Simulation summary

AMSET without the carriers' screening of phonons (r²SCAN's bands fitted to HSE06's, with spin-orbit coupling) predicts that Y3Au3Sb4 (space group I-43d) (temperature: 300, bands: hse06, carriers: electrons, doping: 19) has a μn at room temperature from AMSET of 324 cm2/V·s, a μe (AMSET, 300 K, second-best axis) of 324 cm2/V·s, a relative contribution of polar optical phonons to electron scattering in the pure crystal at room temperature of 94 %, a polar optical phonon scattering rate of electrons in the pure crystal at room temperature of 16.6 per ps, an AMSET carrier mobility at an n-type doping level of 10¹⁹ cm⁻³ and T = 300 K of 253 cm2/V·s and an n-type electrical conductivity from AMSET at a carrier density of 10¹⁹ cm⁻³ and T = 300 K of 405 S/cm.
r²SCAN+rVV10 gives (C2H6)(CH4)(HCl)2(PCl2F) (space group P1) a cell volume per atom of 14.0 Å³ per atom.